Computed values

[DFT-r2SCAN] La2CuZn4Al3 in P-4m2, neutral Zn vacancy (site 3 of 3), 30-atom cell: average outward movement of the atoms coordinating the defect site = -0.276 Å, maximum displacement of a host atom from its unrelaxed position = 0.490 Å
[DFT-r2SCAN] Mg2TiRh4In in P4/mmm, v_In⁰ center, 32 atoms/cell: average outward movement of the atoms coordinating the defect site = -0.011 Å, maximum displacement of a host atom from its unrelaxed position = 0.080 Å
[DFT-PBEsol] Rb2NiF4 in I4/mmm, neutral Rb vacancy, 28-atom cell: average outward movement of the atoms coordinating the defect site = 0.073 Å, maximum displacement of a host atom from its unrelaxed position = 0.149 Å
[DFT-PBEsol] In3GaAl3As7 in Imm2, neutral As vacancy (site 3 of 7), 28-atom cell: average outward movement of the atoms coordinating the defect site = -0.185 Å, maximum displacement of a host atom from its unrelaxed position = 0.756 Å
[r2SCAN+D3(BJ)] Y2H2BrI3 in P3m1, v_Y⁰ center (site 1 of 2), 32 atoms/cell: average outward movement of the atoms coordinating the defect site = 0.359 Å, maximum displacement of a host atom from its unrelaxed position = 0.359 Å
[DFT-r2SCAN] AuAg in P-3m1, v_Au⁰ center, 36 atoms/cell: average outward movement of the atoms coordinating the defect site = -0.054 Å, maximum displacement of a host atom from its unrelaxed position = 0.063 Å
[DFT-r2SCAN] Sc2TiZnN in P4/mmm, v_N⁰ center, 30 atoms/cell: average outward movement of the atoms coordinating the defect site = 0.029 Å, maximum displacement of a host atom from its unrelaxed position = 0.057 Å
[DFT-r2SCAN] Al2AsSb in Pmm2, neutral Al-on-As antisite (site 2 of 2), 48-atom cell: average outward movement of the atoms coordinating the defect site = 0.068 Å, maximum displacement of a host atom from its unrelaxed position = 0.104 Å
[DFT-r2SCAN] PdAu6 in P4/mmm, neutral Pd vacancy, 28-atom cell: average outward movement of the atoms coordinating the defect site = -0.036 Å, maximum displacement of a host atom from its unrelaxed position = 0.069 Å
[DFT-r2SCAN] La4As2TeS in Imma, neutral Te vacancy, 32-atom cell: average outward movement of the atoms coordinating the defect site = -0.044 Å, maximum displacement of a host atom from its unrelaxed position = 0.059 Å
[DFT-r2SCAN] BaHAt in P4/nmm, v_Ba⁰ center, 24 atoms/cell: average outward movement of the atoms coordinating the defect site = 0.396 Å, maximum displacement of a host atom from its unrelaxed position = 0.396 Å
[DFT-r2SCAN] Mg2CdZn2Se5 in I-4m2, v_Mg⁰ center, 30 atoms/cell: average outward movement of the atoms coordinating the defect site = -0.046 Å, maximum displacement of a host atom from its unrelaxed position = 0.078 Å
[DFT-r2SCAN] Pt3NiCuAl3 in R3, neutral Pt-on-Ni antisite, 32-atom cell: average outward movement of the atoms coordinating the defect site = 0.043 Å, maximum displacement of a host atom from its unrelaxed position = 0.088 Å
[DFT-PBEsol] CoNiCr4S8 in I-4m2, neutral Ni-on-S antisite (next to 1 Co and 3 Cr), 28-atom cell (remark: doubtful): average outward movement of the atoms coordinating the defect site = 0.126 Å, maximum displacement of a host atom from its unrelaxed position = 0.403 Å
[DFT-r2SCAN] ZrAgZnSn in Pmmm, neutral Zr-on-Zn antisite, 32-atom cell: average outward movement of the atoms coordinating the defect site = 0.055 Å, maximum displacement of a host atom from its unrelaxed position = 0.105 Å
[DFT-r2SCAN] HfTi2NbN4 in P4mm, neutral Ti vacancy (site 1 of 2), 32-atom cell: average outward movement of the atoms coordinating the defect site = 0.047 Å, maximum displacement of a host atom from its unrelaxed position = 0.097 Å